Simulation summary

We ran r2SCAN on HSE06 geometries on Fe on Ga's site next to Mg on Ga's site in β-Ga2O3 (C2/m) (charge +1, spin 3/2, on the Ga site with 6 O at a mean 2.00 Å and the Ga site with 6 O at a mean 2.00 Å, about C1 symmetry, nucleus: Fe with 6 O at 1.75 to 1.98 Å, part of the defect and with the most spin) (remark: transition-metal guests' couplings missed their lab check; the ground state is unsure; the orbital term is left out, and may be large) and found that its isotropic ⁵⁷Fe hyperfine coupling a is -12.2 MHz and its axial ⁵⁷Fe hyperfine coupling b (A∥ = a + 2b) is 0.38 MHz.
We ran r2SCAN on HSE06 geometries on a Fe substitutional on Si in zinc-blende carborundum (3C polytype, charge 0, spin 2, about C3v symmetry, nucleus: Fe with 4 C at 1.97 to 1.99 Å, part of the defect and with the most spin) (remark: transition-metal guests' couplings missed their lab check; may be spin-contaminated; the orbital term is left out, and may be large) and found that its isotropic ⁵⁷Fe hyperfine coupling a is -5.22 MHz and its axial ⁵⁷Fe hyperfine coupling b (A∥ = a + 2b) is -2.47 MHz.
When Fe on Ga's site next to Li on Ga's site in wurtzite GaN (P63mc) (charge +1, spin 3, about Cs symmetry, nucleus: Fe with 4 N at 1.84 to 1.95 Å, part of the defect and with the most spin) is calculated with HSE06 (remark: transition-metal guests' couplings missed their lab check; may be spin-contaminated; the orbital term is left out, and may be large), the isotropic ⁵⁷Fe hyperfine coupling a is -10.0 MHz and the axial ⁵⁷Fe hyperfine coupling b (A∥ = a + 2b) is -1.22 MHz.